Computed values

orthorhombic Mo3Nb(121) surface [#71] by r2SCAN meta-GGA → work function Φ 3.86 eV
Ga8SbAs7 [F-43m], (111) surface by r2SCAN meta-GGA (remark: may be polar) → E_surf 0.96 J/m^2